r2SCAN+rVV10 gives the reaction C5H7O2* + H2O → Hacac + OH* at a full inhibitor layer of acetylacetone (enol) (bound by Hacac + OH* → C5H7O2* + H2O; 3.1 per nm²) on amorphous Ta2O5 with 4.7 OH/nm² (1.27 nm² cell) (remark: one patch of a glass that a learned potential made; the slab has a lower form) an O–Ta bond length of the newly formed bond in the product of 1.94 Å.